thermal (non-plasma) ALD of TiSi2 on the Si/Ti-terminated C54-TiSi2(131) surface (lattice axes a < b < c), TiBr4 first, then SiH2I2, doses: 10 Pa for 2 s then 100 Pa for 10 s, with 5 s purges / a mean-field microkinetic model on optB88-vdW//rev-vdW-DF2 (worse than guessing on published processes) (remark: this model missed its lab check; some by-products' volatility is assumed; no growth of TiSi2; that may be false, as this functional puts deposition too far uphill) / net Si gain per ALD cycle at a substrate temperature of 400 °C: 0.24 atoms/nm² / net Ti gain per ALD cycle at a substrate temperature of 400 °C: 0.12 atoms/nm²
thermal ALD of TiSi on Si-terminated TiSi(210) (axes b < c < a) from TiI4, then SiCl4, then H2, doses: 10 Pa for 2 s then 100 Pa for 10 s then 100 Pa for 10 s, with 5 s purges / a mean-field microkinetic model on r2SCAN+rVV10//rev-vdW-DF2 (worse than guessing on published processes) (remark: this model missed its lab check; some by-products' volatility is assumed; no growth of TiSi; that may be false, as this functional puts deposition too far uphill; not yet steady) / net Si gain per ALD cycle at a substrate temperature of 300 °C: 0.0058 atoms/nm² / net Ti gain per ALD cycle at a substrate temperature of 300 °C: 0.00 atoms/nm²
thermal ALD of Ti5Si3 on Si/Ti-terminated Ti5Si3(0001) from Ti(CH3CH(CH3)O)4, then SiH3Cl, doses: 10 Pa for 2 s then 100 Pa for 10 s, with 5 s purges / a mean-field microkinetic model on rev-vdW-DF2 (worse than guessing on published processes) (remark: this model missed its lab check; the model has no sink for the precursor's carbon, so any that stays limits growth; no growth of Ti5Si3, with solid TiO favoured; that may be false, as this functional puts deposition too far uphill) / net Si gain per ALD cycle at a substrate temperature of 100 °C: 0.00 atoms/nm² / net Ti gain per ALD cycle at a substrate temperature of 100 °C: 0.00 atoms/nm²